Computed values

BaZn2Si2O7 in Cmcm, La on Ba's site, in the growth that favours it most
functional: r2SCAN with HSE06 band edges
remark: further charges may be stable
defect formation enthalpy with the Fermi energy at midgap: 0.03 eV

Ta₂O₅ (tantalum oxide) in No. 8, sulfur dopant on an oxygen site, site 2a at 0.59 0 0.37, in the growth that favours it most
functional: r2SCAN with HSE06 band edges
remark: further charges may be stable
defect formation enthalpy with the Fermi energy at midgap: 0.10 eV

Bi₄V₂O₁₁ (bismuth vanadium oxide) in No. 2, vanadium interstitial, in the growth that favours it most
functional: r2SCAN with HSE06 band edges
remark: further charges may be stable
defect formation enthalpy with the Fermi energy at midgap: 1.36 eV

SrV₂O₆ (strontium vanadium oxide) in No. 12, molybdenum dopant on a vanadium site, in the growth that favours it most
functional: r2SCAN with HSE06 band edges
remark: The perfect crystal gains by a distortion that a defect or a carrier set off in another calculation, so it is probably unstable at 0 K, and these numbers are for the undistorted form
defect formation enthalpy with the Fermi energy at midgap: -0.54 eV

TiNb₃O₆ (titanium niobium oxide) in No. 148, chlorine dopant on an oxygen site, site 18f at 0.08 0.24 0.17, in the growth that favours it most
functional: r2SCAN with HSE06 band edges
defect formation enthalpy with the Fermi energy at midgap: 1.29 eV

clinopyroxene MgGeO3 in C2/c, Ge on Mg's site, site 4e at 0 0.09 0.25, in the growth that favours it most
functional: r2SCAN with HSE06 band edges
remark: further charges may be stable
defect formation enthalpy with the Fermi energy at midgap: 0.10 eV

La2W2O9 in P-1, W vacancy, site 2i at 0.22 0.94 0.27, in the growth that favours it most
functional: r2SCAN with HSE06 band edges
defect formation enthalpy with the Fermi energy at midgap: 5.78 eV

Li₂W₂O₇ (lithium tungsten oxide) in No. 2, chlorine dopant on an oxygen site, site 2i at 0.08 0.71 0.87, in the growth that favours it most
functional: r2SCAN with HSE06 band edges
remark: further charges may be stable
defect formation enthalpy with the Fermi energy at midgap: 0.41 eV

ilmenite-type ZnTiO3 in R-3, Fe on Zn's site, in the growth that favours it most
functional: r2SCAN with HSE06 band edges
remark: further charges may be stable
defect formation enthalpy with the Fermi energy at midgap: -0.48 eV

La₂TiO₅ (lanthanum titanium oxide) in No. 62, manganese dopant on a titanium site, in the growth that favours it most
functional: r2SCAN with HSE06 band edges
remark: further charges may be stable
defect formation enthalpy with the Fermi energy at midgap: 0.59 eV

Ag2GaAlO4 in P-3m1, Al on Ga's site, in equilibrium with the phases into which the crystal would decompose
functional: r2SCAN with HSE06 band edges
defect formation enthalpy with the Fermi energy at midgap: -0.04 eV

Sr₂InTaO₆ (strontium indium tantalum oxide) in No. 12, titanium dopant on a tantalum site, in the growth that favours it most
functional: r2SCAN with HSE06 band edges
remark: further charges may be stable
defect formation enthalpy with the Fermi energy at midgap: -0.20 eV